IrAu2Zn5 (space group I4/mmm), (100) surface, 10.0 Å film by SOGGA (remark: doubtful: it includes the strain energy of another functional's geometry) => surface energy 1.5 J/m²